Simulation summary

SnMg2GeO6 (R3), uniaxially strained by -1% along [11-20] by r²SCAN+rVV10 (remark: doubtful) -> hole effective mass (harmonic mean over directions) 1.839 m₀
MnPtSb (F-43m) by GGA-PBEsol -> N(E) within ~0.2 eV of EF 0.310 states/eV per atom, average Fermi velocity 6.933 10⁵ m/s, spin polarisation of the electronic states near the Fermi level 67.12 %, maximum site-projected spin moment 3.768 μB [lab value: ordered moment = 4.02 μB (half-Heusler, for Mn, spin moment only, XMCD sum rules)]
titanium dioxide (anatase), (001) biaxial strain, ε = -1.2% by GGA-PBE -> hole effective mass (harmonic mean over directions) 1.546 m₀, elastic strain energy 2.793 meV atom⁻¹, avg. in-plane stress (+ = tension) -3.073 GPa [lab value: unstrained TiO2 (anatase, I41/amd): hole mass = 0.8 m_e (298 K)]
CsCl-type AlIr, uniaxially strained by -3% along [111] by LDA -> elastic strain energy 15.05 meV atom⁻¹, uniaxial stress (tension positive) -12.63 GPa
HfSn2TiO8 (P-1) by GGA-PBEsol -> wavenumber of the lowest-lying optical phonon at the Brillouin zone centre (negative if imaginary) 78.33 1/cm
TaHfN2 (P-6m2) by r²SCAN+rVV10 -> N(E) within ~0.2 eV of EF 0.459 states/eV per atom, average Fermi velocity 3.591 10⁵ m/s
Hf6S10TeSe, 2D sheet, biaxial in-plane strain ε = +1% by PW91 -> calculated bandgap energy 0.90 eV
Nb2CaBaO6 (P4mm) by GGA-PBE -> N(E) within ~0.2 eV of EF 0.257 states/eV per atom